Calculated properties

CdTe0.625Se0.375/MgTe0.75Se0.25 heterostructure, (001) orientation, at the in-plane lattice constant of Hg0.3125Mg0.6875Te | HSE06 with spin–orbit coupling | E_c(MgTe0.75Se0.25) - E_c(CdTe0.625Se0.375): 1.139 eV | E_v(CdTe0.625Se0.375) - E_v(MgTe0.75Se0.25): 0.497 eV | calculated band gap E_g of CdTe0.625Se0.375: 1.092 eV | calculated band gap E_g of MgTe0.75Se0.25: 2.728 eV
Ga2AsP/Ta0.9Sc0.1O2.4 interface | r2SCAN with hybrid band edges (remark: a learned potential made the glass; this method failed its lab check) | E_c(Ta0.9Sc0.1O2.4) - E_c(Ga2AsP): 0.816 eV | E_v(Ga2AsP) - E_v(Ta0.9Sc0.1O2.4): 2.943 eV
film of ZnSnSb2(100) on InGaSb2(001) [zincblende (100)], coincidence cell 3 | r2SCAN+rVV10 | distance between the closest film and substrate atoms: 2.64 Å
P63/mmc PtSb(10-11) on P42/mnm CoF2(110) | r2SCAN+rVV10 with HSE06 band edges (remark: this method failed a lab check: a barrier's change between two metals on one substrate) | electron barrier height: 3.04 eV | hole barrier height: 1.93 eV